HfF4 (-111) surface, reaction Hf* + 4 F* + 4 Sn(acac)2(g) → Hf vacancy + Hf(acac)4(g) + 4 SnF(acac)(g) at a top Hf atom (originally bonded to 6 F), in-plane supercell area: 1.78 nm2
functional: RPBE//r2SCAN+rVV10
remark: r2SCAN+rVV10 missed its lab check on which materials etch
overall ΔE per removed atom: 0.78 eV

amorphous Ta2O5 surface bearing 4.7 OH per square nanometer, etch step HCl(g) → Cl (held as an anion, near the surface but with no covalent bond to it) + H (on 1 O) (HCl splitting its H-Cl bond, starting over Ta and O), lateral cell size: 1.27 nm²
functional: r2SCAN+rVV10
remark: one patch of a glass that a learned potential made; the surface is metastable, as it has a lower form; charges from the smooth valence density
summed Bader partial charge of the atoms supplied by the gas (after reaction, before product desorption): -0.08 e

polar Pca2₁ ZrO2 containing Mg on 6.25% of cation sites together with compensating O-site vacancies on 3.12% of O sites, (001) epitaxial film, 0% biaxial strain, alloy modeled by one Zr30Mg2O62 SQS, polarization reversal of 32 formula units along the lowest path found without constraints
functional: HSE06 on r2SCAN+rVV10 geometries
remark: not checked against measurements; the polar phase is strongly distorted; its saddle is one of uniform reversal
energy barrier for polarization reversal: 12.7 meV per formula unit

amorphous Si3N4 slab bearing 4.3 NH2 and 4.3 NH per square nanometer of surface, etch step (*N)2(*NH)Si(OH) + H2O(g) → (*N)2Si(OH)2···*NH2 (H2O adding across the Si-N back bond (to *NH), with a neighbouring group of the surface as the proton's relay), at the Si initially bonded to O (1.64 Å) and three N (1.71, 1.79 and 1.86 Å), 1.16 nm² cell
functional: HSE06-D3(BJ)//r2SCAN+rVV10
remark: r2SCAN+rVV10 missed its lab check on barriers; its edge-sharing tetrahedra may be unusually reactive; one patch of a glass that a learned potential made; one site of one small amorphous model; other bonds change too; the surface is metastable, as it has a lower form
barrier height ΔE‡ above the adsorbed pre-reaction complex: 2.79 eV
relative TS energy (separated reactants = 0): 2.04 eV
backward activation energy Ea,b: 4.40 eV

H atom transfer from adsorbed CH2C(CH2)NH to the Al-terminated NiAl(100) surface, leaving CH2C(CH2)N*
functional: optB88-vdW//rev-vdW-DF2
remark: not checked against measurements
ΔrE for separately adsorbed species: -0.79 eV

cubic Y2O3 (space group Ia-3), Co_Y, charge +2, spin 3, on the Y site with 6 O at a mean 2.28 Å, about C1 symmetry, nucleus: O with 1 Co at 1.83 Å and 3 Y at 2.40 to 2.46 Å, 1.83 Å from the atom with the most spin
functional: HSE06
remark: a lower, rearranged state exists
¹⁷O A-tensor eigenvalue of smallest magnitude: -8.63 MHz
intermediate-magnitude principal value of the ¹⁷O hyperfine tensor: -9.61 MHz
¹⁷O HFC principal value Aii (greatest in magnitude): -18.7 MHz
core contribution to the ¹⁷O Fermi contact term: 8.80 MHz

Si-C bond-breaking step in wet etching of low-k SiCOH (modeled by the SiF3-CH3 cluster) by H3PO4 in water, 3 additional explicit water molecules, 1 M etchant, associative mechanism
functional: LC-ωPBE-D3(BJ)/SMD//B3LYP-D4
remark: this method missed its lab check
free energy of the adduct intermediate relative to the isolated reactants at 25 °C: 34.3 kJ/mol

hexagonal tungsten selenide (WSe2) (space group P63/mmc), 2H, (0001)[2-1-10] shear, all other stress components relaxed
functional: r2SCAN+rVV10
minimum eigenvalue of the acoustic tensor at 6.1% shear strain: 2.7 GPa

polar orthorhombic (Pca21) Hf0.5Zr0.5O2, ε = +2% (biaxial), (011) film, Hf16Zr16O64 SQS supercell, uniform P reversal, oxygen moving across the cation planes via a Pbcm structure
functional: HSE06 on r2SCAN+rVV10 geometries
remark: not checked against measurements
energy barrier for polarization reversal: 181.7 meV per formula unit

step from cyclo[C(CHCH)CH(O)CHCHCH]* and O* (initial state) to cyclo[C(CHC)CH(O)CHCHCH]* and OH* (final state) on the Rh(100) facet
functional: rev-vdW-DF2
remark: this method missed its lab check
activation energy relative to the separately adsorbed reactants: 0.81 eV

non-crystalline InGaZnO4 with an adsorbate-free surface, reaction ZrCl4 → ZrCl3* + Cl* (dissociative adsorption), computational cell spanning 1.16 nm^2
functional: RPBE//r2SCAN+rVV10
remark: r2SCAN+rVV10 missed its lab check on barriers; one patch of a glass that a learned potential made
intrinsic activation energy (adsorbed state to transition state): 0.43 eV
relative energy of the TS (separated reactants = 0): -1.09 eV
barrier ΔE‡ to the back reaction: 0.02 eV

NiSi (space group Pnma), C migration by the interstitial mechanism, in the fastest direction, along [100]
functional: RPBE + harmonic transition-state theory on rescaled r2SCAN geometries and vibrations
remark: not checked against measurements; one hop wasn't confirmed by a DFT saddle, so a barrier may be higher; reaching this path from the most stable site may cost more
common logarithm of the diffusion constant in m² s⁻¹ at 100 °C: -17.7
common logarithm of the diffusion constant in m² s⁻¹ at 400 °C: -12.6
common logarithm of the diffusion constant in m² s⁻¹ at 800 °C: -10.3
activation energy for diffusion from the Arrhenius slope at 400 °C: 0.83 eV
log10 of the diffusion pre-exponential factor D0 (m²/s) at 400 °C: -6.4

first transition state in the aqueous cleavage of the Si-H bond of Si(SiH3)3-H (a cluster model of silicon) by HF2⁻, 4 further explicit waters, etchant at 1 mol/L, associative path; at this point: Si-F forms and 2 H transfers
functional: ωB97M-V/SMD//B3LYP-D4
Wiberg bond index of the Si–H bond to the leaving group: 0.92
IAO net charge q(Si) of the central atom: 0.26 e
leaving-hydrogen IAO charge: -0.13 e
WBI of the forming Si–F bond: 0.19

(Zn, Ti) co-doped layered hexagonal GaN with 16.7% Zn and 16.7% Ti on the cation sites, layers held flat, epitaxially strained to the (0001) plane of the wurtzite phase at 0% biaxial strain, single Ga32Zn8Ti8N48 SQS
functional: r2SCAN+rVV10
average volume per cation: 21.90 Å3
axial ratio: 1.530
σin-plane, mean (+ tensile, − compressive): -19.3 GPa

amorphous In-Ga-Zn oxide (In:Ga:Zn = 3:1:2), O atom (bonded to 1 In, 1 Ga and 2 Zn; to 1 In, 1 Ga and 1 Zn without the defect; 3.52 Å from the defect) at an O vacancy (charge 0; the missing O was bonded to 4 In; nearest metals In at 2.0 Å, In at 2.1 Å, In at 2.2 Å, In at 2.6 Å and Ga at 3.5 Å)
functional: r²SCAN
remark: such values missed their lab check; a learned potential made the glass; includes a lasting rearrangement of the glass
NQCC C_Q for ¹⁷O: 2.46 MHz
asymmetry parameter η of the electric field gradient tensor: 0.87

cubic BN (F-43m) with Sn on 6.25% of the B sites (5.3×10²¹ cm⁻³), periodic array of neutral dopants, at the undoped r2SCAN lattice, no spin-orbit coupling
functional: r²SCAN
remark: the same calculation in HSE06 missed its lab check
conduction-electron optical mass m_opt: 0.589 m_0
Drude plasma frequency: 3.53 eV